Simulation summary

Task: estimate the r2SCAN+U result for SrFeF5 (C2/c).
Answer: maximum phonon frequency 654 cm-1, highest LO phonon frequency at Γ 654 cm-1, average phonon frequency ⟨ω⟩ 251 cm-1, Debye temp. (from avg. phonon frequency) 482 K, largest phonon band gap 0 cm-1 and zero-point vibrational energy 46.7 meV atom⁻¹

Task: estimate the r2SCAN result for the lithium cerium nitride Li₂CeN₂ (P-3m1).
Answer: maximum phonon frequency 647 cm-1, highest LO phonon frequency at Γ 638 cm-1, average phonon frequency ⟨ω⟩ 336 cm-1, Debye temp. (from avg. phonon frequency) 644 K, largest phonon band gap 0 cm-1 and zero-point vibrational energy 62.4 meV atom⁻¹